Computed values

Ge6S3Se2Te (P3m1), neutral O interstitial, 36-atom cell, from the pure elements; GGA-PBEsol; formation energy: -0.62 eV
NbWSe4 (P-6m2), neutral Se vacancy (next to 3 W), 24-atom cell, from the pure elements; r²SCAN (remark: doubtful: it includes the strain energy of another functional's geometry); formation energy: 3.72 eV
strontium gold silicide SrAuSi3 (I4mm), neutral nitrogen interstitial (N_i), +0.75% biaxial epitaxial strain on (001) (ordered-phase indexing), 25-atom simulation cell, elemental phases as reference; LDA (remark: doubtful: it includes the strain energy of another functional's geometry); formation energy: -0.69 eV
niobium nitride NbN (I41md), neutral hydrogen interstitial (H_i), 36-atom host supercell, N-rich regime; r²SCAN (remark: doubtful: it includes the strain energy of another functional's geometry); formation energy: 1.39 eV
tantalum carbide TaC (P63mc), neutral vacant tantalum site (Va_Ta) (site 1 of 2), 32-atom host supercell, Ta-rich regime; PET-OMAD-S (machine-learned potential); formation energy: 4.30 eV
tetragonal rutile VO2, neutral vacant oxygen site (Va_O), 24-atom host supercell, O-rich regime; r²SCAN (remark: doubtful: it includes the strain energy of another functional's geometry); formation energy: 3.05 eV
SnSi3Ge4 (I-42m), neutral native tin interstitial (Sn_i), vs. pure elements, 32 atoms/cell; r²SCAN (remark: doubtful); formation energy: 4.45 eV
manganese nickel fluoride Mn3NiF8 (P2/m), neutral nickel-on-manganese antisite defect (Ni_Mn) (site 2 of 2), vs. pure elements, 24 atoms/cell; GGA-PBEsol (remark: doubtful); formation energy: 1.66 eV
Mg2GaVP4 (I-4), neutral Ga-on-V antisite, 32-atom cell, from the pure elements; r2SCAN+D3(BJ)-ATM (remark: doubtful: it includes the strain energy of another functional's geometry); formation energy: 1.28 eV
scandium indium nitride Sc4In3N7 (C2/m), neutral vacant nitrogen site (Va_N) (site 1 of 4), vs. pure elements, 42 atoms/cell; optB88-vdW (remark: doubtful: it includes the strain energy of another functional's geometry); formation energy: 4.47 eV
SnSi3C4 (P3m1), neutral Sn vacancy, under -1.5% of biaxial strain in the (0001) plane (on the ordered crystal's own axes), 32-atom cell, from the pure elements; PBE+D3 (remark: doubtful: it includes the strain energy of another functional's geometry); formation energy: 2.81 eV
Mg2Pb2SSe3 (P1), neutral selenium-on-sulfur antisite defect (Se_S) (next to 2 Mg and 4 Pb), vs. pure elements, 32 atoms/cell; GGA-PBEsol; formation energy: 0.14 eV
indium gallium aluminum oxide InGa2AlO6 (R3), neutral indium-on-gallium antisite defect (In_Ga) (site 2 of 2), vs. pure elements, 40 atoms/cell; GGA-PBE (remark: doubtful: it includes the strain energy of another functional's geometry); formation energy: 1.74 eV
2H-WSe2 (P63/mmc), neutral vacant tungsten site (Va_W), 24-atom host supercell, Se-rich regime; rev-vdW-DF2; formation energy: 2.96 eV
wurtzite GaN (P63mc), neutral F interstitial, 36-atom cell, N-rich; LDA (remark: doubtful: it includes the strain energy of another functional's geometry); formation energy: 0.41 eV
vacancy-ordered double perovskite Rb2SnCl6 (Fm-3m), neutral vacant rubidium site (Va_Rb), vs. pure elements, 36 atoms/cell; SevenNet-0 (machine-learned potential); formation energy: 3.78 eV